First-principles data

Q: What does r2SCAN give for LiSrPdAs2 (space group I-4m2)?
A: The enthalpy of formation is -0.96 eV atom⁻¹.

Q: What does r2SCAN+rVV10 give for Rb3HoY2Te6 (space group C2/m, monoclinic) (remark: 4f levels left out)?
A: The calculated smallest direct gap is 2.23 eV, the calculated energy gap including spin-orbit interaction is 1.32 eV and the calculated SOC-corrected minimum direct gap is 2.11 eV.

Q: What does r2SCAN give for ZrTa4Ru5 (space group P4/mmm)?
A: The wavelength of the dip in reflectivity is 700 nm and the reflectance at the dip is 50 %.

Q: What does r2SCAN+rVV10 give for C7H10O4S2 (space group Cc, monoclinic)?
A: The enthalpy of formation is -0.34 eV atom⁻¹.

Task: estimate the r2SCAN shifted to the HSE06 gap result for Fr2NaCmF6 (space group Fm-3m, cubic).
Answer: refractive index n (λ → ∞) 1.56, high-frequency relative permittivity 2.43, n at 589 nm 1.57, νd 80, photon energy at which the direct absorption coefficient reaches 1 μm⁻¹ 7.79 eV and calculated absorption onset energy minus bandgap 1.63 eV

Q: What does r2SCAN+rVV10 give for C20H6F10N2O2 (space group P-1, triclinic)?
A: The volume per atom is 10.7 Å³ per atom.

Q: What does r2SCAN+U give for Rb2CdNiF6 (space group Fm-3m, cubic)?
A: The density of states effective mass for electrons is 0.49 m₀, the Nc at 300 K is 8.7e+18 cm⁻³, the spacing of the two lowest conduction bands in the spin channel of the CBM is 0.42 eV, the effective mass of holes is 1.2 m₀, the hole density-of-states effective mass is 2.5 m₀ and the effective density of states in the valence band at 300 K is 9.8e+19 cm⁻³.

Task: estimate the r2SCAN+U result for Y3VO6 (space group Cmc21).
Answer: modulus of elasticity in shear 66.5 GPa, modulus of elasticity in tension 171 GPa, Poisson's ratio ν 0.28, ρ 5.21 g/cm3, K 130 GPa and A^U 0.43